Computed values

## aqueous-phase conversion of [Ru(H2O)6]³⁺ to [Ru(C8H5O4)(OH)(H2O)4]⁺ by uptake of C8H4O4²⁻ and loss of H2O, ligand, in any protonation state: phthalate
LC-ωPBE-D3(BJ)/SMD//B3LYP-D4 with no outer waters results
remark: the same calculation in ωB97M-V/SMD missed its lab check; the method's mean absolute error on like measurements is 8.8 log units
binding constant expressed as log10 K at 25 °C: 23.4

## solution-phase binding step Cl⁻ + [CrCl4(H2O)2]⁻ ⇄ [CrCl5(H2O)]²⁻ + H2O (solvent: water)
r2SCAN-D4/SMD//B3LYP-D4 with 12 explicit outer waters results
remark: the same calculation in ωB97M-V/SMD missed its lab check; the method's mean absolute error on like measurements is 1.9 log units
binding constant expressed as log10 K at 25 °C: -8.2

## complex formation equilibrium [In(H2O)6]³⁺ + C4H5NO4²⁻ ⇄ [In(C4H5NO4)(H2O)3]⁺ + 3 H2O in aqueous medium, ligand, in any protonation state: L-aspartate
PBE0-D3(BJ)/SMD//B3LYP-D4 with 12 explicit outer waters results
remark: the same calculation in ωB97M-V/SMD missed its lab check; the method's mean absolute error on like measurements is 2.2 log units
binding constant expressed as log10 K at 25 °C: 15.0

## [Co(H2O)6]³⁺ + C3H3N2⁻ ⇌ [Co(C3H4N2)(OH)(H2O)4]²⁺ + H2O in water, ligand, in any protonation state: pyrazole
ωB97M-V/SMD//B3LYP-D4 with no outer waters results
remark: this method missed its lab check; the method's mean absolute error on like measurements is 8.1 log units
binding constant expressed as log10 K at 25 °C: 32.8
standard Gibbs free energy of reaction at 25 °C: -187.4 kJ mol⁻¹

## aqueous complex formation ([Sr(H2O)9]^2+ + C5H7O2^- = [Sr(C5H7O2)(H2O)6]^+ + 3 H2O), ligand, in any protonation state: acetylacetonate
ωB97M-V/C-PCM//B3LYP-D4 with no outer waters results
remark: the same calculation in ωB97M-V/SMD missed its lab check
binding constant expressed as log10 K at 25 °C: 10.1

## reaction [Fe(C2H7NO)(H2O)5]³⁺ + C2H7NO ⇌ [Fe(C2H8NO)2(OH)2(H2O)2]³⁺ + H2O in aqueous solution, ligand, in any protonation state: ethanolamine
r2SCAN-D4/SMD//B3LYP-D4 with no outer waters results
remark: the same calculation in ωB97M-V/SMD missed its lab check; the method's mean absolute error on like measurements is 8.8 log units
binding constant expressed as log10 K at 25 °C: 8.4

## reaction [Au(NH3)2(H2O)2]³⁺ + NH3 ⇌ [Au(NH3)3(H2O)]³⁺ + H2O in aqueous solution
ωB97M-V/SMD//B3LYP-D4 with no outer waters results
remark: this method missed its lab check; the method's mean absolute error on like measurements is 8.1 log units
binding constant expressed as log10 K at 25 °C: 16.9
standard Gibbs free energy of reaction at 25 °C: -96.6 kJ mol⁻¹

## F⁻ coordination to aqueous [BF3(H2O)] forming [BF4]⁻ with loss of H2O
ωB97M-V/SMD//B3LYP-D4 with 12 explicit outer waters results
remark: this method missed its lab check; the method's mean absolute error on like measurements is 1.8 log units
binding constant expressed as log10 K at 25 °C: 4.1
standard Gibbs free energy of reaction at 25 °C: -23.4 kJ mol⁻¹